Calculated properties

* wurtzite GaN, fluorine at an interstitial site (F(i)), charge 0, spin 1/2, about Cs symmetry, nucleus: Ga with 4 N at 1.88 to 1.95 Å, 1.88 Å from the atom with the most spin: hybrid DFT (HSE06) (remark: this charge is never the stable one) ⁶⁹Ga nuclear quadrupole coupling eQV_zz/h 18.2 MHz, EFG asymmetry parameter η 0.49, net unpaired spin inside the atomic Voronoi polyhedron -0.004 electrons, integrated s spin density inside the atomic PAW sphere -0.006 electrons, p contribution to the site's PAW-sphere spin magnetisation -0.010 electrons, d-orbital spin population in the atom's PAW sphere 0.011 electrons